Computed values

Crystal, Space group, Method, Remark, Average electron effective mass [mₑ]
ZnAgVO4, I-4, HSE, -, 1.08
Mn₂F₃I, Cm, LDA, not the ground state; doubtful, 4.00
MgCdZnO₃, R3m, GGA-PBEsol, -, 0.17
MgZnSn₂Se₃Te, Cm, LDA, doubtful: the gap is so narrow that the bands may be inverted, 0.23
Rb₂ZrF₄Cl₂, C2/m, r2SCAN+D3(BJ), -, 5.13
AgAlSeTe, I2₁2₁2₁, SOGGA, -, 0.12
In₂Ga₂SSe₃, Pm, r2SCAN+D4, -, 0.18
Ba₂GaTaO₆, Fm-3m, mBJ, -, 1.38